Computed values

Formula; Space group; Case; Theory; Result
Ir3NiAu; P2/m; 1 + 1 superlattice; r²SCAN; "mean Ni–neighbor distance (12 nearest neighbors) 2.726 Å; mean Au–neighbor distance (12 nearest neighbors) 2.735 Å"
TaNiPt; Amm2; 1 + 1 superlattice; r²SCAN; mean Ni–neighbor distance (12 nearest neighbors) 2.769 Å
Ni3Pd3Sn2; P21/m; 2 + 2 superlattice; r²SCAN; "mean Ni–neighbor distance (12 nearest neighbors) 2.693 Å; mean Pd–neighbor distance (12 nearest neighbors) 2.785 Å"
WNiRh; Amm2; 1 + 1 superlattice; r²SCAN; mean Ni–neighbor distance (12 nearest neighbors) 2.653 Å